DFT results

One impact of a neutral 15 eV Ar atom on pristine TiN(100) (normal incidence, impact line 1.08 Å from a top N atom and 1.12 Å from a Ti atom 0.2 Å below the top, slab at 0 K) was studied in r2SCAN molecular dynamics (remark: not checked against measurements; one trajectory, not a mean), where its number of the slab's bonds left broken equals 0.00.
One impact of a neutral 25 eV Ne atom on (2×1)-reconstructed silicon (100) surface with one chlorine atom bonded to each dimer atom (incidence normal to the surface, impact site 0.1 Å from the uppermost Si atom, passing 0.75 Å from Cl sitting 1.9 Å above the top and 0.10 Å from Si sitting at the top, target at 0 K) was studied in r2SCAN molecular dynamics (remark: not checked against measurements; one trajectory, not a mean), where its number of the slab's bonds left broken (between the atoms that remain, after relaxing) equals 5 and its number of new bonds in the slab (between the atoms that remain, after relaxing) equals 4.